Simulation summary

Calculations on YHf2TaO8 (P2/c, no. 13) with r²SCAN yield a volume of 11.7 Å³/atom.
Calculations on Sr2BiNbO6 (P1) with r²SCAN yield a volume of 15.6 Å³/atom.
Calculations on Na2LiPO4 (I-4, no. 82) with r²SCAN+rVV10 yield a volume of 11.3 Å³/atom.
Calculations on Ag2PbBr4 (I4/mmm, no. 139) with r²SCAN yield a volume of 29.2 Å³/atom.